First-principles data

harmonic transition-state theory on optB88-vdW//rev-vdW-DF2 predicts that the dissociation of adsorbed Nb(CH3O)4 into adsorbed Nb(CH3O)3 and CH3O on the Si-terminated NbSi2(10-12) surface (remark: the same calculation in rev-vdW-DF2 missed its lab check on barriers; no saddle was found on the path) has a log10 of the reverse rate constant in s⁻¹ at 300 °C, per site at unit coverages of 8.2.
harmonic transition-state theory on optB88-vdW//rev-vdW-DF2 predicts that the surface reaction MoF6(ads) + SiH3(ads) → MoF5(ads) + SiH3F(ads) on Mo(321) (remark: the same calculation in rev-vdW-DF2 missed its lab check on barriers; only an estimate, as no saddle converged; a reactant or product has no intact minimum) has a log10 of the reverse rate constant in s⁻¹ at 300 °C, per site at unit coverages of -3.9.